First-principles data

Q: What does RPA@r2SCAN give for NaHO in P4/nmm?
A: The energy of formation is -1.45 eV per atom.
When NaHO (rhombic, Cmcm) is measured, the formation enthalpy is -425 kJ/mol (298 K).

Task: estimate the PET-OMat-S (machine-learned potential) result for Mg₃SnGe₅P₆ in Cm.
Answer: energy of formation -0.19 eV per atom

Q: What does PBEsol give for Mg₃Zn₂CdSe₃Te₃ in Cm?
A: The energy of formation is -0.77 eV per atom.

Q: What does PBEsol give for V5Pt7 in C2/m?
A: The energy of formation is -0.56 eV per atom.

Task: estimate the optPBE-vdW result for Ni₂AuCuIn₈ in P422.
Answer: energy of formation -0.08 eV per atom

Q: What does rVV10 give for C₂H₆N₄Se₂ in P2₁/c?
A: The energy of formation is 0.06 eV per atom.

Q: What does OFR2 give for Te₂BiAsCl₂ in Cm (remark: doubtful: it includes the strain energy of another functional's geometry)?
A: The energy of formation is -0.50 eV per atom.

Task: estimate the HSE06 result for Zr₂Ir₂Cu in C2/c (remark: doubtful: it relaxed to a cell whose proportions differ from the given one's by over 8%).
Answer: energy of formation -0.68 eV per atom

Q: What does SOGGA11 give for YSc₃Ru₆Ni₂ in R3m?
A: The energy of formation is -0.42 eV per atom.

Q: What does HSE06 give for CrNb₂CN₂ in I4/mmm?
A: The energy of formation is -0.68 eV per atom.

Q: What does MACE-MPA-0 (machine-learned potential) give for OsGe in P2₁3?
A: The energy of formation is 0.07 eV per atom.

Task: estimate the rev-vdW-DF2 result for Hf3SnS5Te3 in P3m1.
Answer: energy of formation -1.11 eV per atom